In–O bond cleavage in In(OH)$_2$(H$_2$O)-OIn(OH)$_2$(H$_2$O) (In$_2$O$_3$ cluster model) by HO$_2$⁻ in aqueous solution with the anion's O–O bond left intact, 1 M etchant, 3 more waters treated explicitly, bond from the metal to the incoming group forms first | r2SCAN-D4/SMD//B3LYP-D4 (remark: this method missed its lab check; in ωB97M-V/SMD it lies below a neighboring minimum, so is no barrier from that side; includes the metal's uptake of water; the metal may hold too few waters; forms with a further bridge, which can be much lower, were left out) | Gibbs energy of the second transition state relative to the separated reactants (H transfer, 25 °C): -91.5 kJ/mol
aqueous cleavage of the Ti-N bond of Ti(OOH)(OH)2-NHTi(OH)3 (a cluster model of titanium nitride in peroxide) by HCl, 3 additional explicit water molecules, 1 M preassociated etchant, incoming ligand binds to the metal first | ωB97M-V/SMD//B3LYP-D4 (remark: this method missed its lab check; no saddle was found, so a constrained structure stands in for it; includes the metal's uptake of water; the metal may hold too few waters; forms with a further bridge, which can be much lower, were left out) | Gibbs energy of the second transition state relative to the separated reactants (Ti-N breaks, 25 °C): -3.1 kJ/mol